Computed values

According to HSE06, cubic KSrSb [F-43m] has a computed smallest direct gap of 2.161 eV.

According to PET-OMat-S (machine-learned potential), tetragonal SrCaSi [P4₂/mmc] has an elastic constant C44 of 12.84 GPa, a Poisson's ratio (Hill average) of 0.250, a longitudinal speed of sound in a polycrystal of 4.768 km/s, a transverse speed of sound in a polycrystal of 2.753 km/s and an elastic Debye temperature of 281.2 K.